Calculated properties

Task: estimate the PBEsol result for a nanosheet of Sn<sub>2</sub>HfS<sub>6</sub> (+4.8% in-plane biaxial strain).
Answer: computed smallest direct gap 1.181 eV

Task: estimate the GLLB-SC result for BeCd6Te7 in R3.
Answer: computed smallest direct gap 1.716 eV

Task: estimate the HSE06+D3 result for C<sub>5</sub>H<sub>6</sub>N<sub>2</sub>O<sub>4</sub> in P-1.
Answer: computed smallest direct gap 4.996 eV

Q: What does MVS give for phenanthrene (C<sub>14</sub>H<sub>10</sub>) (P = 1.5 GPa)?
A: The computed smallest direct gap is 2.997 eV.

Q: What does rev-vdW-DF2 give for PtBr<sub>2</sub>I<sub>2</sub> in Cmmm (remark: doubtful: the gap is so narrow that the bands may be crossed or inverted)?
A: The computed smallest direct gap is 0.243 eV.

Q: What does HSE06 give for AgAlPbS4 in C2?
A: The computed smallest direct gap is 1.077 eV.

Task: estimate the HSE06 result for PbBa<sub>2</sub>SrTe<sub>4</sub> in P2/m.
Answer: computed smallest direct gap 2.629 eV

Q: What does evGW0@r2SCAN give for TeAsBr in C2/m (constrained to the TeAsI lattice)?
A: The computed smallest direct gap is 1.805 eV.